The reaction OH* + FC6H4NH2 → C6H5FN* + H2O on amorphous SiO2 with 4.1 OH per 100 Å² of surface (at a gas pressure of 10 Pa, in a 1.45 nm² simulation cell) was studied in transition-state theory on rev-vdW-DF2//r²SCAN+rVV10 (remark: this method missed its lab check on sticking probabilities; one patch of a glass that a learned potential made; the slab has a lower form), where its log10 of the net rate per site in s⁻¹, ignoring competing reactions (150 °C) equals -7.4, its log10 of the net rate per site in s⁻¹, ignoring competing reactions (250 °C) equals -6.3, its log10 of the net rate per site in s⁻¹, ignoring competing reactions (350 °C) equals -5.5 and its log10 of the net rate per site in s⁻¹, ignoring competing reactions (450 °C) equals -4.9.